Computed values

At the PBE+D3(BJ) level, AlB3N4 (P-6m2) shows a calculated minimum direct band gap of 3.516 eV.